Crystal  Case  Method  Remark  Energy of the proposed path's top above the adsorbed reactant [eV]
surface reaction Ru(CO)4(ads) → Ru(CO)3(ads) + CO(ads) on Ru(0001) at an initial CO coverage of 3.9 nm⁻²  1.02 nm² cell  optB88-vdW//rev-vdW-DF2  the same calculation in rev-vdW-DF2 missed its lab check on clean surfaces' barriers; a ligand is bound by another atom than usual; an adsorbed state may be short-lived; the barrier may be far too high, as the top wasn't joined to the reactant; no saddle, as the path falls straight to the products  0.18
the reaction AlH(CH3)2Cl* → AlH(CH3)Cl* + CH3* on Al-terminated NiAl(100)  -  r2SCAN+rVV10//rev-vdW-DF2  the same calculation in rev-vdW-DF2 missed its lab check; a bond is so stretched that an adsorbate may be little more than its pieces; the path may not begin at the reactant's pose; no saddle, as the path falls straight to the products; the top lies below the separated reactants or products  -0.09